Calculated properties

monoclinic K2AgF4 in No. 12; PET-MAD-S 1.6 (machine-learned potential); formation energy: -2.25 eV/atom
trigonal Ga5AlAs6 in No. 156; LDA (remark: doubtful: it includes the strain energy of another functional's geometry); formation energy: -0.34 eV/atom
monoclinic HfO2 in P21/c; r2SCAN (remark: doubtful: it includes the strain energy of another functional's geometry); formation energy: -3.93 eV/atom; vs experimental value: formation enthalpy -1144.7 kJ/mol (monoclinic, 298 K)
hexagonal V3ReS4Se4 in No. 187; LDA (remark: doubtful: it includes the strain energy of another functional's geometry); formation energy: -0.80 eV/atom
cubic ordered CaZr0.5Ti0.5O3 in No. 225; r2SCAN; formation energy: -3.44 eV/atom
GeSi3C3Sn in P3m1; PBE; formation energy: 0.40 eV/atom
Ni4AuCuSn2 in R-3m; PBE; formation energy: -0.06 eV/atom
tetragonal PbTiO2Te in No. 99; MS2 (remark: doubtful: it includes the strain energy of another functional's geometry); formation energy: -1.64 eV/atom
In4TeSe2S in Fmm2; PBE; formation energy: -0.42 eV/atom
tetragonal NiCoB2 in No. 119; PET-OMat-S (machine-learned potential); formation energy: -0.29 eV/atom
hexagonal NiY2SnS6 in No. 187; PW91 (remark: doubtful: it includes the strain energy of another functional's geometry); formation energy: -1.09 eV/atom
trigonal ordered In0.25Ga0.75Se0.5S0.5 in No. 156; PET-OMAD-S+D3(BJ) (machine-learned potential); formation energy: -0.57 eV/atom